Simulation summary

r²SCAN, from the optical spectrum gives alpha2-AlTi₃ a plasma energy of the free electrons of 2.23 eV.
r²SCAN, from the optical spectrum predicts that Th₃Si₂ (space group P4/mbm) has a plasma energy of the free electrons of 3.27 eV.
r²SCAN, from the optical spectrum gives Bi₂Ca₃O₇ (space group Cmc2₁) a plasma energy of the free electrons of 2.15 eV.
r²SCAN, from the optical spectrum gives Zn₄YCa (space group Imm2) (wavelength: 633, thickness: 10) a plasma energy of the free electrons of 4.28 eV.
r²SCAN, from the optical spectrum gives Pt₂Ni₃B₂ (space group C2/m) a plasma energy of the free electrons of 4.59 eV.
r²SCAN, from the optical spectrum gives PrMgSn (space group I4/mmm) a plasma energy of the free electrons of 2.85 eV.
r²SCAN, from the optical spectrum predicts that ScY₂S₃ (space group P-3m1) has a plasma energy of the free electrons of 6.30 eV.
r²SCAN, from the optical spectrum predicts that D019 SnFe₃ (space group P6₃/mmc) has a plasma energy of the free electrons of 5.23 eV.
r²SCAN, from the optical spectrum predicts that Sn₃CoFe₂ (space group Cmmm) has a plasma energy of the free electrons of 5.21 eV.
r²SCAN, from the optical spectrum predicts that Li5Ga6 (space group Cmmm) has a plasma energy of the free electrons of 5.80 eV.
r²SCAN, from the optical spectrum gives Ca2Pd2Bi (space group Immm) a plasma energy of the free electrons of 3.76 eV.
r²SCAN, from the optical spectrum predicts that Fe₁₃Ge₂ (space group P-1) has a plasma energy of the free electrons of 4.16 eV.
r²SCAN+rVV10, from the optical spectrum gives Pd3Ge2 (space group Cmcm) a plasma energy of the free electrons of 5.44 eV.
PBEsol, from the optical spectrum predicts that TbS (space group Pm-3m) (wavelength: 633, thickness: 10) has a plasma energy of the free electrons of 5.40 eV.
r²SCAN, from the optical spectrum predicts that Ti2CS (space group P63/mmc) has a plasma energy of the free electrons of 2.73 eV.
r²SCAN, from the optical spectrum gives C14 Cr₂Nb a plasma energy of the free electrons of 3.07 eV.